compound & space group & case & method & remark & result \\
\hline
4H-silicon carbide & - & substitutional Cl on the C site neighboring substitutional vanadium on the Si site, 4H polytype, charge 0, spin 1, on the quasi-cubic site of C and the quasi-cubic site of Si, about Cs symmetry, nucleus: Si with 4 C at 1.85 to 1.93 Å, 2.7 Å from the atom with the most spin & HSE06 & the isotropic part lacks core polarization & ²⁹Si principal hyperfine coupling constant (smallest in magnitude) -15.6 MHz; ²⁹Si hyperfine parameter A2 (principal values ordered by magnitude) -16.3 MHz; largest-magnitude principal value of the ²⁹Si hyperfine tensor -18.1 MHz \\
the gas-phase dissociative electron attachment e⁻ + TiCl3(hfac) → TiCl3⁻ + hfac & - & hfac: hexafluoroacetylacetonato & PBE0-D3(BJ)//ωB97X-D3(BJ) & not checked against measurements & 0 K thermochemical limit for the reaction 1.66 eV \\
Zn-doped 3C-SiC (F-43m, 7.6×10²⁰ cm⁻³, 1.56% of Si sites substituted) & - & periodic array of neutral dopants, at the undoped r2SCAN lattice, no spin-orbit coupling & TASK on r2SCAN geometries & not checked against measurements; the valence band edge is ill-defined & doping-induced shift of the lowest level of the split valence band edge (majority spin) -0.231 eV; spectral weight of the lowest level of the split valence band edge (majority spin) 35 %; doping-induced shift of the second-lowest level of the split valence band edge (majority spin) 0.144 eV; spectral weight of the second-lowest majority-spin level derived from the valence-band edge 63 % \\
clean W(110) surface & - & one impact of a neutral 75 eV Ar atom, incident along the normal, on a line that passes 0.87 Å from W at the top and 0.84 Å from W 2.1 Å below the top, slab at 0 K & r2SCAN molecular dynamics & one trajectory, not a mean & Ar projectile depth at deepest penetration (from the topmost host atom, positive downward) -0.42 Å; smallest projectile–W internuclear distance during the collision 1.36 Å; peak recoil kinetic energy of any single W atom in the slab 17.50 eV \\
elementary step Al(CH3)3* + NiCl2* → Al(CH3)3Cl* + NiCl* on Al-terminated Ni2Al3(10-11) & - & - & RPBE//rev-vdW-DF2 & this method puts whole depositions too far uphill & reaction energy with each species adsorbed separately -0.08 eV \\
Hf2Si2O5N2 (amorphous) & - & reaction Hf-N + H2 → Hf-H + H-N of one molecule with one Hf-N bond, at one 2.41 Å bond picked as typical, with the attacked Hf bonded to 5 O and 3 N, and the leaving N to 2 Si and 2 Hf at angles of 90°, 97° and 129° to the bond, at the transition state & r2SCAN+rVV10 & a learned potential made the glass; other bonds change too; the attacked bond doesn't fully break; the product is barely a minimum & net atomic charge on the attacked Hf (Bader) 2.53 e; Bader charge of the leaving nitrogen -2.04 e; Bader charge of the molecule's attacking hydrogen -0.41 e; Bader charge on the transferred H atom 0.30 e \\
ferroelectric orthorhombic hafnia & - & Zr_Hf–O_i center, charge 0, at a 3-fold site of O, C1 symmetry & RPBE at r2SCAN's lattice & - & O–O bond length at the defect 1.462 Å \\
reaction Al(C2H5)2(hfac)* → Al(C2H5)(hfac)* + C2H5* on Al/Cu-terminated θ-CuAl2(101) & - & hfac: hexafluoroacetylacetonate & harmonic transition-state theory on optB88-vdW//rev-vdW-DF2 & the same calculation in rev-vdW-DF2 missed its lab check on barriers; an earlier saddle may be higher; further bonds break past the saddle & log10 k_fwd (s⁻¹) at 200 °C 9.1; log10 k_fwd (s⁻¹) at 300 °C 9.9; log10 k_fwd (s⁻¹) at 400 °C 10.4; log10 of the reverse rate coefficient in s⁻¹ per surface site at 300 °C, for unit coverages of the reacting species 5.0; log10 of the reaction probability per gas-surface collision at 300 °C 0.0 \\
pre-reactive complex in the gas-phase reaction of InCl3 with HN(CH3)2 forming In(N(CH3)2)Cl2 and HCl & - & singlet & ωB97X-D3(BJ) & - & H–Cl separation for the bond created by the reaction 3.53 Å; MBO of the H–Cl bond that forms in the reaction 0.00 \\
anatase TiO2 supercell of 16 formula units with 1 Lu substituting for Ti and 1 F for O & - & lowest arrangement found, stress-free, space group Pmm2, the ideal anatase cell's axes a ≤ b & LDA & the same calculation in r2SCAN+rVV10 missed its lab check; functionals disagree on whether it's polar; the cell is polar, so this may be a frozen ferroelectric's response & soft-mode frequency along the a axis 247 1/cm; frequency of the soft mode polarized along b 46 1/cm; polar soft-mode frequency ωSM along c 327 1/cm; proportion of the ionic dielectric response along a arising from the soft phonon 0.50; b-axis soft-mode contribution normalized to the b-axis ionic dielectric constant 0.26; soft-mode dielectric strength normalised to the sum over all polar phonons (E ∥ c) 0.34 \\
a-GaZnO (Ga:Zn = 5:1) & - & O atom (bonded to 2 Ga and 1 Zn; 3.11 Å from the defect) at interstitial H (charge +1; as a hydroxyl; nearest metals Ga at 2.3 Å, Ga at 2.4 Å, Ga at 2.7 Å, Ga at 2.9 Å and Ga at 3.1 Å) & r2SCAN & not checked against measurements; a learned potential made the glass; without the cell's charged background, about 0.2 eV higher per unit of positive charge; with the core hole its sign may differ & initial-state contribution to the O 1s binding energy shift from the average over O atoms in the defect-free film -0.41 eV; O 1s BE shift (initial state only, same atom, defective minus pristine) -0.16 eV \\
Zn/Si co-substituted wurtzite AlN with cation-site fractions of 16.7% Zn and 16.7% Si & - & (0001) film at +2% biaxial strain, one quasi-random Al32Zn8Si8N48 cell, uniform polarization reversal through the layered hexagonal structure & r2SCAN+rVV10 & - & cell volume per cation at the saddle point 19.10 Å³; transition-state c/a ratio 1.398; computed electronic band gap (at the transition state) 2.87 eV \\
ZnInGaO4 & R3m & Si on In's site, ordered model, charge +1, no free-carrier scattering, 1e20 defects/cm³ & r2SCAN + T-matrix and Boltzmann transport & this method missed its lab check on dopants that give free carriers; the defect's scattering is probably a little low; the real, disordered material conducts heat much less well & average phonon-defect scattering rate at 0.5 THz due to force-constant changes only 0.0059 ns⁻¹ \\
clean Ru(10-10) surface & - & recoil ejection of Ru from the surface, kick along the outward normal to the Ru atom, which has 8 Ru-Ru bonds to the surface and is outermost, 0.92 nm² cell at 0 K, one trajectory after a recoil of 8.388 eV & r2SCAN molecular dynamics & - & Ru restoring force (t = 150.46 fs) 0.64 eV/Å; Ru restoring force (t = 198.46 fs) 0.24 eV/Å \\
Ta5N6 & P63/mcm & Sb_Ta, the lowest of the inequivalent sites & optB86b-vdW on r2SCAN geometries & not checked against measurements & solution energy of Sb relative to bulk Sb and bulk Ta 5.76 eV \\
TiN(001)/m-HfO2(010)/TiN(001) stack & - & added F atom (bonded to 5 Ti at 2.18 to 2.37 Å; 2.3 Å into the electrode from the electrode's outer plane) at interstitial F (2.3 Å into the electrode from the electrode's outer plane) in a stack & PBEsol ΔSCF on r2SCAN geometries & atoms' shifts narrowly missed their lab check; one small model of the interface; the stack has a lower, rebuilt form; includes a wider rearrangement of the stack; atoms move off their sites & F 1s core-electron binding energy (CEBE) from the Fermi level, with one-line calibration to experiment 686.30 eV \\